DFT results

B2 TiCo, Ag substitutional on Ti, 12.5% Ag doping
functional: r2SCAN meta-GGA
remark: doubtful
density of states within about 0.4 eV of the Fermi level: 0.524 states/eV per atom
spin polarisation near the Fermi level: 51.52 %
net spin moment of the cell: 4.797 μB
largest spin moment on one atom: 1.246 μB

HfTa2Ge2 (space group P4/mbm), Sb substituting for Ge, 1 in 12
functional: mBEEF
density of states within about 0.4 eV of the Fermi level: 0.413 states/eV per atom

Ti2Mo2N3 (space group I4/mmm)
functional: MS-PBEl
density of states within about 0.4 eV of the Fermi level: 0.399 states/eV per atom

CaRh6Ge3Sb (space group P-6m2)
functional: AM05
density of states within about 0.4 eV of the Fermi level: 0.411 states/eV per atom

L12 FePt3 (space group Pm-3m), Sc substitutional on Pt, site fraction 1/24
functional: BEEF-vdW
remark: not the ground state
density of states within about 0.4 eV of the Fermi level: 0.989 states/eV per atom
spin polarisation near the Fermi level: -43.50 %
largest spin moment on one atom: 3.155 μB

TiNb2TaCo4Si4 (space group Pmm2)
functional: r2SCAN meta-GGA
density of states within about 0.4 eV of the Fermi level: 0.837 states/eV per atom

gamma-pentaniobium trisilicide
functional: HSE12s
density of states within about 0.4 eV of the Fermi level: 0.529 states/eV per atom

NiAuSn6 (space group C2/m), Pb substitutional on Sn (site 3 of 4), site fraction 1/24
functional: GGA-PBEsol
remark: doubtful
density of states within about 0.4 eV of the Fermi level: 0.462 states/eV per atom

NaPdTl2F6 (space group I4/mmm), neutral Pd self-interstitial, supercell of 30 atoms
functional: GGA-PBEsol
density of states within about 0.4 eV of the Fermi level: 0.315 states/eV per atom

Y2Sc2BBr5 (space group C2/m)
functional: SCAN+rVV10
density of states within about 0.4 eV of the Fermi level: 0.386 states/eV per atom

Zr4VC2N3 (space group Imm2), neutral N vacancy (site 1 of 3), supercell of 30 atoms
functional: vdW-DF2
density of states within about 0.4 eV of the Fermi level: 0.407 states/eV per atom

Y2CuTe (space group P21/m)
functional: HSE06 hybrid DFT
density of states within about 0.4 eV of the Fermi level: 0.518 states/eV per atom

Ca4RhPd3 (space group P4/mmm)
functional: r2SCAN meta-GGA
density of states within about 0.4 eV of the Fermi level: 0.378 states/eV per atom

Sc3RuGa2Al3 (space group P31m), neutral H in an interstitial position, supercell of 27 atoms
functional: r2SCAN meta-GGA
density of states within about 0.4 eV of the Fermi level: 0.425 states/eV per atom

MgPd2As (space group Pnma), neutral Mg vacancy, supercell of 32 atoms
functional: HSE06 hybrid DFT
density of states within about 0.4 eV of the Fermi level: 0.288 states/eV per atom

OsOCl2 (space group Immm)
functional: r2SCAN meta-GGA
density of states within about 0.4 eV of the Fermi level: 0.196 states/eV per atom